compound; symmetry; functional; bulk modulus B [GPa]
BeSiB2S6; C2; r2SCAN+rVV10; 81